DFT results

ordered Hf<sub>0.25</sub>Zr<sub>0.75</sub>O<sub>2</sub> (Pm) by HSE06@PBE → computed electronic band gap 6.25 eV
B2NP (Cmm2) by HSE06@PBE → computed electronic band gap 1.20 eV
Pb4NF4Cl (Cm) by HSE06@PBE → computed electronic band gap 2.72 eV
Pb<sub>2</sub>BaAs<sub>2</sub>O<sub>8</sub> (P1) by RPBE → computed electronic band gap 3.35 eV
BiTe (P-3m1), +3% shear strain between [0001] and [1-100] by PBE+D4 → computed electronic band gap 0.00 eV
tungsten triselenide (P-42<sub>1</sub>m) by DFT (PBE) → computed electronic band gap 0.58 eV
bismuth oxyselenide (I4/mmm) by r2SCAN meta-GGA → computed electronic band gap 0.77 eV
Mg<sub>2</sub>Pd<sub>3</sub>O<sub>8</sub> (magnesium palladium oxide) (P6<sub>3</sub>mc) by PBE0@PBE → computed electronic band gap 3.21 eV
ordered In<sub>0.75</sub>Ga<sub>0.25</sub>Bi (P-43m), in the unit cell of In<sub>3</sub>GaSb<sub>4</sub> by r2SCAN meta-GGA → computed electronic band gap 0.00 eV
Co<sub>2</sub>TiAl<sub>4</sub> intermetallic (Cm) by DFT-LDA → computed electronic band gap 0.00 eV
zinc metasilicate ilmenite by DFT (PBE) → computed electronic band gap 3.98 eV
CuLaNCl (R3m) by PBE+D3 → computed electronic band gap 2.16 eV